Calculated properties

Compound & System & Functional & Remark & Result \\
\hline
a-SiO2 & one Xe atom, at one cell's lowest site, centred 3.54 Å from the nearest atom of the undisturbed glass, closest contact Xe to O 3.58 Å, at rest & r2SCAN+rVV10 & a learned potential made the glass & harmonic wavenumber of the guest with the glass held still (highest mode) 50 cm-1; harmonic wavenumber of the guest with the glass held still (2nd highest mode) 30 cm-1; harmonic wavenumber of the guest with the glass held still (3rd highest mode) 20 cm-1 \\
Si40O40N18C10H14 model of amorphous SiOCN with 11 at.% hydrogen & one CH4 molecule, at one cell's lowest site, centred 2.76 Å from the nearest atom of the undisturbed glass, closest contact H to H 2.24 Å, at rest & r2SCAN+rVV10 & the glass is a bond-switching model & harmonic wavenumber of the guest with the glass held still (7th highest mode) 1320 cm-1; harmonic wavenumber of the guest with the glass held still (8th highest mode) 1310 cm-1; harmonic wavenumber of the guest with the glass held still (9th highest mode) 1300 cm-1; harmonic wavenumber of the guest with the glass held still (10th highest mode) 190 cm-1; harmonic wavenumber of the guest with the glass held still (11th highest mode) 140 cm-1; harmonic wavenumber of the guest with the glass held still (12th highest mode) 100 cm-1 \\